[DFT-HSE06] GaAlPSb (space group P-4m2): calculated band gap = 1.03 eV
[DFT-HSE06] wolframite-type ScTaO4, ε_biax = +0.75% in the (010) plane: calculated band gap = 5.75 eV